Simulation summary

Formula; Space group; System; Theory; Remark; γ_surf [J/m²]
Ca2MnN3(001) slab; P-1, #2; d_slab = 11.5 Å; HSE06; doubtful: it includes the strain energy of another functional's geometry; 1.0
Y2InN(110) slab; Cmcm, #63; d_slab = 10.3 Å; LDA; doubtful: it includes the strain energy of another functional's geometry; 1.6
AgCu2(11-20) slab; P3_112, #151; d_slab = 8.4 Å; r2SCAN; -; 1.4
Co2Pt3(110) slab; I4/mmm, #139; d_slab = 7.6 Å; MEAM (force field); -; 2.3
Li2CaI4; C2/m; (110) surface, 17.3 Å film; LDA; doubtful: it includes the strain energy of another functional's geometry; 0.2
Hf3Nb2C3N2; I4/mmm; (001) surface, 11.3 Å film; HSE06; doubtful: it includes the strain energy of another functional's geometry; 2.3
Ta3V3Rh2(10-10) slab; R32, #155; d_slab = 4.0 Å; optB88-vdW; doubtful: it includes the strain energy of another functional's geometry; 2.9
CrGa2Sb2(010) slab; Ibam, #72; d_slab = 11.7 Å; LDA; doubtful: it includes the strain energy of another functional's geometry; 0.6
AgBiSF2(100) slab; Cmcm, #63; d_slab = 5.7 Å; PET-MAD-S 1.6 (machine-learned potential); -; 0.4
Ti4CuBi2(101) slab; I4/mcm, #140; d_slab = 4.4 Å; HSE06; doubtful: it includes the strain energy of another functional's geometry; 1.3
Cu2Al3(11-20) slab; P-3m1, #164; d_slab = 6.1 Å; r²SCAN+D4; -; 1.3
Co2ZnGe(110) slab; P4/mmm, #123; d_slab = 4.0 Å; r²SCAN+SOC; -; 1.3